First-principles data

HSE06 run on trigonal Ag₂Cu₃In [P3m1], Zn_Ag (site 3 of 4), substitution level 1/16 finished: density of electronic states g(E) within roughly 0.4 eV on either side of the Fermi level = 0.260 states/eV per atom
r2SCAN run on orthorhombic Hf₅ZrRu₆ [Cmmm] finished: density of electronic states g(E) within roughly 0.4 eV on either side of the Fermi level = 0.229 states/eV per atom